First-principles data

Formula & Space group & Functional & E$_f$ [eV per atom] \\
\hline
In$_4$AlGaAs$_4$Sb$_2$ & C2 & PBEsol & -0.2 \\
Ga$_3$Al$_2$InSb$_6$ & Cm & MACE-MPA-0 (machine-learned potential) & 0.0 \\